Calculated properties

Crystal  Space group  Case  Theory  Computed band gap [eV]
O4TiV  #14  -  revPBE  0.0
SiS2  P42/nmc  -  B3LYP  3.0
Co3Mo5Pt2  #123  -  DFT-PBEsol  0.0
Pb5HgS3Te3  P3m1  -  B3LYP  1.1
GaO3Sc  #161  -  revPBE  3.4
PbSi5  #12  +3% isotropic strain within the (010) plane  DFT-PBEsol  0.0
Hf3Ti3C4  P3m1  at 12 GPa  DFT-PBEsol  0.0
AlN4Y3  #215  -  PBE0  2.4